DFT results

Within CCSD(T)//ωB97X-D3(BJ), the gas-phase reaction e + IrF(NH2) → NH2⁺ + IrF + 2e (remark: not checked against measurements; includes a large, rough spin-orbit shift; a ground state's spin is unsure) is found to have a thermochemical threshold energy at 0 K of 14.96 eV.

Within r2SCAN with HSE06 band edges, the point defect H_O in zircon-type ZrSiO4 (remark: the carriers may be the host's own; this method missed its lab check on levels) is found to have a zero phonon line (hole capture at charge -1) of 5.27 eV, a relaxation energy (hole capture at charge -1) of 1.97 eV, a mean phonon energy (hole capture at charge -1) of 63 meV, a lower bound on the Huang Rhys factor (hole capture at charge -1) of 31.0, a classical barrier to nonradiative capture (hole capture at charge -1) of 1.38 eV and an emission width at 300 K (hole capture at charge -1) of 0.91 eV.

Within ωB97M-V//ωB97X-D3(BJ), the gas-phase dissociation iBu⁻ → C3H6 + CH3⁻ (parent molecule: isobutyl radical) (remark: not checked against measurements) is found to have a dissociation energy at 0 K of 0.93 eV.

A Ga atom (bonded to 5 O; to 6 O without the defect; 3.65 Å from the defect) at an O vacancy holding two H (charge 0; as two H on metals; the missing O was bonded to 1 Ga and 3 Zn; nearest metals Zn at 1.7 Å, Zn at 1.9 Å, Zn at 2.5 Å, Ga at 3.1 Å and In at 3.4 Å) in amorphous InGaZnO4 was studied in LAK on r2SCAN geometries (remark: such values missed their lab check; a learned potential made the glass), where its quadrupole coupling C_Q of ⁷¹Ga equals 15.1 MHz.

a shorted capacitor of polar (Pca21) Hf0.5Zr0.5O2 (001) between Ti-ended TiN(111) electrodes (8 cation planes thick, ordered alloy, rock-salt TiN strained to fit the film, abrupt single-domain model, polarization counted from cubic fluorite, with 1/2 O added for each outermost cation at its top interface, polarized away from the top interface) was studied in r2SCAN+rVV10 (remark: not checked against measurements; the film became distorted at an interface; the reference film became distorted at an interface), where its shift of the top interface's electron barrier from the stoichiometric interface's equals -0.19 eV.

the Os2Al3-type Ru2Al3(110)–rock-salt TaN(111)–Os2Al3-type Ru2Al3(110) trilayer with 7 atomic planes of Ta-terminated TaN (written from the bottom layer up, lattice-matched with 4:15:4 surface cells, strains up to 3.2%, close-packed rows misoriented by 11° at the lower interface and 11° at the upper) was studied in r2SCAN meta-GGA (remark: an idealized interface), where its interlayer spacing (between the lower Ru2Al3 and the TaN) equals 2.35 Å, its shortest Al-N distance (between the lower Ru2Al3 and the TaN) equals 3.53 Å, its shortest Al-Ta distance (between the lower Ru2Al3 and the TaN) equals 2.57 Å, its shortest Ru-N distance (between the lower Ru2Al3 and the TaN) equals 3.54 Å and its shortest Ru-Ta distance (between the lower Ru2Al3 and the TaN) equals 2.48 Å.

polar orthorhombic HfO2 (space group 29) with cation-site Y at 12.5% and compensating O vacancies on 3.12% of the O sublattice (no applied stress, one SQS realization with cell contents Hf28Y4O62) was studied in HSE06 hybrid DFT, where its mean static permittivity (at fixed strain) equals 21.8, its static permittivity along the long axis a (at fixed strain) equals 18.7, its static permittivity along b (at fixed strain) equals 21.9 and its static permittivity along the polar axis c (at fixed strain) equals 24.6.

Within r2SCAN+rVV10, an O atom (bonded to H and C, and to Hf of the surface; donating an H bond to F) of intact adsorbed EtOH on fluorinated (-111) facet of m-HfO2 (θ_F = 18.3 nm⁻²) (θ = 0.76 nm⁻²) (remark: the surface is metastable, as it has a lower form; a bond of the surface opens) is found to have a bond length O-H of 0.98 Å, a bond length O-C of 1.47 Å, a bond length O-Hf (to the surface) of 2.23 Å, a hydrogen-bond length from H to its acceptor (donated to F) of 1.62 Å and a height above the adsorbate-free surface's top heavy atom of 0.0 Å.